Computed values

Within PBEsol ΔSCF on r2SCAN geometries, Au_{i} in 4H-SiC (4H polytype, charge -1, on the Si site with 4 C at 1.88 to 1.89 Å, atom: Au with 4 C at 2.05 to 2.49 Å and 1 Si at 2.27 Å, part of the defect) (remark: such values missed their lab check, which had only other elements; the frozen core may make Au's shifts too large) is found to have an Au 4f BE shift referenced to the gold-on-silicon defect with charge -3 of 1.98 eV.